Simulation summary

crystal & system & theory & remark & lower limit of log10 of the uptake-rate ratio W(110)/Si3N4 at 150 °C & lower limit of log10 of the uptake-rate ratio W(110)/Si3N4 at 250 °C & lower limit of log10 of the uptake-rate ratio W(110)/Si3N4 at 350 °C & upper limit of the common logarithm of the uptake rate on W(110) divided by that on Si3N4, 150 °C & upper limit of the common logarithm of the uptake rate on W(110) divided by that on Si3N4, 250 °C & upper limit of the common logarithm of the uptake rate on W(110) divided by that on Si3N4, 350 °C \\
\hline
pristine W(110) compared with an amorphous Si3N4 surface carrying 4.3 NH2 and 4.3 NH groups per nm² & initial uptake of HfCl4 after the inhibitor benzaldehyde (100 Pa; a full layer wherever it stays), precursor at 10 Pa & transition-state theory on optB88-vdW//r2SCAN+rVV10 (no better than guessing on published processes) & r2SCAN+rVV10 missed its lab check on sticking probabilities; first steps on ideal surfaces, not a film's selectivity; one patch of a glass that a learned potential made; the limits are for a further step that takes 1 s or no time; the slab has a lower form; this approach missed its lab check on selectivity; uptake on Si3N4 may be too high; uptake on W(110) is rough & -1.7 & -4.8 & -6.9 & 0.0 & 0.0 & 0.0 \\